DFT results

the reaction Sc(cyclo[C(CH2)CHCHCHCH])(MeCp)* → Sc(MeCp)* + cyclo[C(CH2)CHCHCHCH]* on Sc/Si-terminated ScSi(010) (axes c < a < b) was studied in RPBE//rev-vdW-DF2 (remark: this method puts whole depositions too far uphill), where its reaction energy for separately adsorbed reactants and products equals 0.45 eV.
Within HSE06-D3(BJ)//r2SCAN+rVV10, the reaction PH2* + H* → PH* + H2(g) (elimination from an adsorbed fragment; the group's H leaves with the other site's H, and its P atom bonds to that site) at two bonded surface atoms (In-PH2 and As-H) on otherwise unpassivated InAs(110) surface (lateral cell area of 1.57 nm²) (remark: not checked against measurements; the surface rearranged as it relaxed) is found to have a net reaction energy to the desorbed, separated products of 0.89 eV, a reaction energy ΔE before by-product desorption, products adsorbed of 0.78 eV and an energy needed to release the adsorbed product into the gas phase of 0.11 eV.
The etch step (*N)2TiF2 + HF(g) + H2O(g) → (*N)TiF3 + *NH + H2O(g) (HF breaking the Ti-N back bond, with H2O as the proton's relay; once the site has reacted with 1 HF; Ti in place of the reacting Si atom; the site also has a dative bond to *NH2) on NH2/NH-terminated β-Si3N4(0001) (6.0 and 6.0 nm⁻², respectively) (A = 1.50 nm² per surface cell) was studied in rev-vdW-DF2//r2SCAN+rVV10 (remark: not checked against measurements), where its overall reaction energy, separated reactants to separated products equals -0.77 eV and its reaction energy to the adsorbed products, referenced to the separated reactants, excluding desorption equals -1.25 eV.
Within r2SCAN+rVV10//rev-vdW-DF2, AlHCl2* → AlHCl* + Cl* on η2-CuAl(001) (Al/Cu-terminated, axis convention b < c < a) (remark: this method puts whole depositions too far uphill) is found to have a reaction energy for separately adsorbed reactants and products of 0.16 eV.
The ligand transfer F* + NbCl5 → Cl* + NbFCl4, which hands Cl to a top Zn atom (originally bonded to 5 F) on ZnF2(110) (1.65 nm² cell) was studied in rev-vdW-DF2//r2SCAN+rVV10 (remark: not checked against measurements; the product has a lower form), where its overall reaction energy, separated reactants to separated products equals 0.00 eV and its energy of the desorbed gaseous product relative to its adsorbed state equals 1.41 eV.
the reaction AlH2(N(CH3)3)* → AlH2* + N(CH3)3* on Al-terminated D023-ZrAl3(110) was studied in r2SCAN+rVV10//rev-vdW-DF2 (remark: this method puts whole depositions too far uphill), where its reaction energy for separately adsorbed reactants and products equals 0.12 eV.
Within r2SCAN+rVV10//rev-vdW-DF2, O* + NH3* → OH* + NH2* on Al-terminated NiAl(100) (remark: not checked against measurements) is found to have a reaction energy for separately adsorbed reactants and products of -0.66 eV.
Within optB88-vdW//rev-vdW-DF2, the reaction Hf(CpH)(NH2)CpCl* → Hf(CpH)(NH2)(Cp)* + Cl* on Hf/N-terminated HfN(100) (remark: this method puts whole depositions too far uphill) is found to have a reaction energy for separately adsorbed reactants and products of 0.03 eV.
Within rev-vdW-DF2, the reaction Rh(MeCp)(chd)* → Rh(cyclo[C(CH2)CHCHCHCH])(chd)* + H* on Rh(100) (chd: 1,3-cyclohexadiene) (remark: this method puts whole depositions too far uphill; an adsorbed state has a lower form, perhaps behind a barrier; an adsorbate's ring lies on the surface, and has nearly left its metal) is found to have a reaction energy for separately adsorbed reactants and products of -3.13 eV.
Within HSE06-D3(BJ)//r2SCAN+rVV10, the reaction O-Ti(OiPr)3* + O → O-Ti(OiPr)2(OCMe2)* + OH (hydrogen abstraction by a radical; following O-H* + Ti(OiPr)4 → O-Ti(OiPr)3* + iPrOH; the grafted Ti is bonded to one O and one OH of the surface) on hydroxylated anatase TiO2(001), OH_t density = 4.7 nm⁻² (t = terminal) (lateral cell area of 1.28 nm²) (remark: not checked against measurements; its electronic state is in doubt) is found to have a reaction energy ΔE, separated reactants → separated products of -1.29 eV.
Within rev-vdW-DF2, the reaction CH3OH* → CH3O* + H* on Al-terminated Ni2Al3(10-11) (remark: not checked against measurements) is found to have a reaction energy for separately adsorbed reactants and products of -1.48 eV.
The reaction SiH3* → SiH2* + H* (decomposition of an adsorbed fragment; the group's H moves to a surface As atom that is three or more bonds from its site, and its Si atom bonds to a surface Ga atom that is two bonds from its site) at a threefold atom at the trench's edge and the dimer atom that it bears (Ga-SiH3 and As-H) on β2(2×4) GaAs (001) slab with an otherwise bare surface (lateral cell area of 2.55 nm²) was studied in rev-vdW-DF2//r2SCAN+rVV10 (remark: not checked against measurements), where its ΔrE equals 0.95 eV.
Within r2SCAN+rVV10//rev-vdW-DF2, the reaction Al(EtCp)Cl2* → AlCl2* + (EtCp)* on Al/Ru-terminated RuAl(110) (remark: this method puts whole depositions too far uphill; an adsorbate's ring lies on the surface, and has nearly left its metal; the slab's lower magnetic state isn't used) is found to have a reaction energy for separately adsorbed reactants and products of -0.03 eV.
Within r2SCAN+rVV10//rev-vdW-DF2, C2H2(ads) → CHC(ads) + H(ads) on clean Si-terminated ZrSi2(021), axes c < a < b (remark: not checked against measurements) is found to have a reaction energy for separately adsorbed reactants and products of 0.22 eV.
The reaction Hf-O + NH3 → Hf-NH2 + H-O of one molecule with one Hf-O bond in HfAl2O5 in the amorphous state (cleavage of one 1.95 Å bond chosen for a low-lying transition state, between an attacked Hf bonded to 6 O and a leaving O bonded to 1 Al and 1 Hf with a bond angle of 161°) was studied in r2SCAN on r2SCAN+rVV10 geometries (remark: the same calculation in r2SCAN+rVV10 missed its lab check on reaction energies; a learned potential made the glass; other bonds change too; the search is unsure in glasses with a metal; the attacked bond doesn't fully break; includes a lasting rearrangement of the glass), where its E(product) − E(empty glass) − E(free molecule) equals 0.52 eV.
HCOOH* dissociating to COOH* + H* on Ru(0001) at 1.9 chd/nm² (1.59 nm² cell, chd: 1,3-cyclohexadiene) was studied in optB88-vdW//rev-vdW-DF2 (remark: not checked against measurements), where its reaction energy for separately adsorbed reactants and products equals -0.56 eV.